Relaxed structures from a DFT study of an SnS-type monolayer of SnTe; at -2% strain along the armchair axis with the other axis held

They can include metastable forms, forms that only their symmetry keeps from distorting, and reference structures, such as a clean host or a free molecule. Many lattices were held, and may come from another functional.

A free-standing sheet (2 Sn and 2 Te atoms), relaxed in r2SCAN+rVV10:
4
Lattice="4.513 0 0 0 4.5005 0 0 0 18" pbc="T T F"
Te 1.188 0 7.095
Sn 2.743 2.25 8.237
Sn 4.409 0 9.763
Te 1.451 2.25 10.905

A free-standing sheet (2 Sn and 2 Te atoms), relaxed in r2SCAN:
4
Lattice="4.5957 0 0 0 4.505 0 0 0 18" pbc="T T F"
Te 1.231 0 7.098
Sn 2.779 2.253 8.26
Sn 4.504 0 9.74
Te 1.457 2.253 10.902

A free-standing sheet (2 Sn and 2 Te atoms), relaxed in PBEsol:
4
Lattice="4.3836 0 0 0 4.4732 0 0 0 18" pbc="T T F"
Te 1.084 0 7.113
Sn 2.699 2.237 8.161
Sn 4.248 0 9.839
Te 1.479 2.237 10.887

A free-standing sheet (2 Sn and 2 Te atoms), relaxed in LDA:
4
Lattice="4.3472 0 0 0 4.436 0 0 0 18" pbc="T T F"
Te 1.068 0 7.134
Sn 2.69 2.218 8.155
Sn 4.199 0 9.845
Te 1.474 2.218 10.866
